LDA gives a neutral native magnesium interstitial (Mg_i) in ZnAg5Mg (space group P4/mmm, No. 123) (28-atom host supercell, chemical potentials taken from the elemental phases) (remark: doubtful: it includes the strain energy of another functional's geometry) a formation energy of -1.35 eV.
HSE06 predicts that a neutral vacancy on the manganese sublattice (VMn) in Mn3CrMg2S8 (space group R-3m, No. 166) (28-atom host supercell, chemical potentials taken from the elemental phases) (remark: doubtful: it includes the strain energy of another functional's geometry) has a formation energy of 1.50 eV.